Calculated properties

CdZnSeTe (Pmm2), -2.4% (100) biaxial strain, out-of-plane dimension fixed / GGA-PBE / lowest q = 0 optical phonon frequency ν_opt (minus sign if imaginary) 40.23 1/cm
wurtzite AlN (P63mc) / GGA-PBEsol / lowest q = 0 optical phonon frequency ν_opt (minus sign if imaginary) 235.7 1/cm / average high-frequency dielectric constant 4.563 / directionally averaged long-wavelength refractive index 2.136 / extraordinary minus ordinary refractive index 0.054 [experiment: electronic permittivity = 4.6, refractive index = 2.2 (wurtzite, 300 K)]
Sc3TiN4 (Pm-3m) / r²SCAN / lowest q = 0 optical phonon frequency ν_opt (minus sign if imaginary) 225.3 1/cm
alpha-Ga, -1.2% biaxial strain parallel to (001) / RPBE / lowest q = 0 optical phonon frequency ν_opt (minus sign if imaginary) 53.14 1/cm
CuScNF (P3m1) / WC / lowest q = 0 optical phonon frequency ν_opt (minus sign if imaginary) -108.3 1/cm
Ta2VC3 (Immm) / PET-OMAD-S (machine-learned potential) / lowest q = 0 optical phonon frequency ν_opt (minus sign if imaginary) 49.59 1/cm
Ge2SSe (R3m) / MACE-MPA-0 (machine-learned potential) / lowest q = 0 optical phonon frequency ν_opt (minus sign if imaginary) 78.68 1/cm
BaGe6N8 (Imm2) / PET-MAD-S 1.6 (machine-learned potential) / lowest q = 0 optical phonon frequency ν_opt (minus sign if imaginary) 68.49 1/cm